Simulation summary

| Compound | Space group | System | Functional | Nearest-neighbour Fe–As distance, charge state +2 [angstrom] | Nearest-neighbour Fe–Ga distance, charge state +1 [angstrom] |
|---|---|---|---|---|---|
| CuAu-ordered Ga$_{0.5}$Al$_{0.5}$As | #115 | Fe in an interstitial position (Fe$_\text{i}$), ordered alloy | HSE | 2.46 | 2.55 |